Calculated properties

Q: What does RPBE at r²SCAN's lattice give for H_i–Ta_Hf in ferroelectric orthorhombic HfO2 (C1-symmetric defect with net charge -2)?
A: The bond length H-Ta (at the defect) is 1.782 Å.

Q: What does PBEsol at r²SCAN's lattice give for H_i–Ta_Zr in baddeleyite (ZrO2) (C1-symmetric defect with net charge -1)?
A: The bond length H-Ta (at the defect) is 1.809 Å.